According to RPBE//rev-vdW-DF2, Al(CH3)Cl2 adsorbed on Al/Ru-terminated RuAl(110) (remark: the same calculation in rev-vdW-DF2 missed its lab check on binding energies) has a harmonic Gibbs free energy of adsorption at 10 Pa and 200 °C of 0.25 eV, a harmonic Gibbs free energy of adsorption at 10 Pa and 300 °C of 0.52 eV and a harmonic Gibbs free energy of adsorption at 10 Pa and 400 °C of 0.78 eV. At the optB88-vdW//rev-vdW-DF2 level, CH3NC(CH3)NCH2 on the (111) surface of copper (remark: the same calculation in rev-vdW-DF2 missed its lab check on binding energies) shows a harmonic Gibbs free energy of adsorption at 10 Pa and 200 °C of -0.13 eV, a harmonic Gibbs free energy of adsorption at 10 Pa and 300 °C of 0.16 eV and a harmonic Gibbs free energy of adsorption at 10 Pa and 400 °C of 0.45 eV. At the rev-vdW-DF2 level, Zr(N(CH3)2)3Cp adsorbed on Al-terminated D023-ZrAl3(110) (remark: this method missed its lab check on binding energies) shows a harmonic Gibbs free energy of adsorption at 10 Pa and 200 °C of 0.13 eV, a harmonic Gibbs free energy of adsorption at 10 Pa and 300 °C of 0.48 eV and a harmonic Gibbs free energy of adsorption at 10 Pa and 400 °C of 0.83 eV. At the RPBE//rev-vdW-DF2 level, SiBr2 on the Sc/Si-terminated ScSi(010) surface (c < a < b setting) (remark: the same calculation in rev-vdW-DF2 missed its lab check on binding energies) shows a harmonic Gibbs free energy of adsorption at 10 Pa and 200 °C of -1.28 eV, a harmonic Gibbs free energy of adsorption at 10 Pa and 300 °C of -1.02 eV and a harmonic Gibbs free energy of adsorption at 10 Pa and 400 °C of -0.77 eV. According to RPBE//rev-vdW-DF2, surface-bound CH3N(CH3)CHCH2 on aluminum-terminated Ni2Al3(10-11) (remark: the same calculation in rev-vdW-DF2 missed its lab check on binding energies) has a harmonic Gibbs free energy of adsorption at 10 Pa and 200 °C of 0.35 eV, a harmonic Gibbs free energy of adsorption at 10 Pa and 300 °C of 0.66 eV and a harmonic Gibbs free energy of adsorption at 10 Pa and 400 °C of 0.96 eV. At the optB88-vdW//rev-vdW-DF2 level, surface-bound Mo(C6H6)2 on silicon-terminated Mo5Si3(110) (remark: the same calculation in rev-vdW-DF2 missed its lab check on binding energies) shows a harmonic Gibbs free energy of adsorption at 10 Pa and 200 °C of 0.07 eV, a harmonic Gibbs free energy of adsorption at 10 Pa and 300 °C of 0.31 eV and a harmonic Gibbs free energy of adsorption at 10 Pa and 400 °C of 0.55 eV. At the rev-vdW-DF2 level, Al(CH3CH(CH2)CH3)2Cl adsorbed on Al/Cu-terminated η2-CuAl(001) (axes b < c < a) (remark: this method missed its lab check on binding energies) shows a harmonic Gibbs free energy of adsorption at 10 Pa and 200 °C of -0.53 eV, a harmonic Gibbs free energy of adsorption at 10 Pa and 300 °C of -0.23 eV and a harmonic Gibbs free energy of adsorption at 10 Pa and 400 °C of 0.07 eV. According to rev-vdW-DF2, SiCl3F adsorbed on CoSi2(110) exposing both Co and Si atoms (remark: this method missed its lab check on binding energies) has a harmonic Gibbs free energy of adsorption at 10 Pa and 200 °C of 0.80 eV, a harmonic Gibbs free energy of adsorption at 10 Pa and 300 °C of 1.04 eV and a harmonic Gibbs free energy of adsorption at 10 Pa and 400 °C of 1.27 eV. According to r²SCAN+rVV10//rev-vdW-DF2, AlH3(N(CH3)3) on the Al-terminated NiAl(100) surface (remark: the same calculation in rev-vdW-DF2 missed its lab check on binding energies) has a harmonic Gibbs free energy of adsorption at 10 Pa and 200 °C of -1.78 eV, a harmonic Gibbs free energy of adsorption at 10 Pa and 300 °C of -1.50 eV and a harmonic Gibbs free energy of adsorption at 10 Pa and 400 °C of -1.23 eV. According to r²SCAN+rVV10//rev-vdW-DF2, cyclo[C(CO)CHCHCHCH] adsorbed on Ir(100) (remark: the same calculation in rev-vdW-DF2 missed its lab check on binding energies) has a harmonic Gibbs free energy of adsorption at 10 Pa and 200 °C of -3.14 eV, a harmonic Gibbs free energy of adsorption at 10 Pa and 300 °C of -2.84 eV and a harmonic Gibbs free energy of adsorption at 10 Pa and 400 °C of -2.54 eV.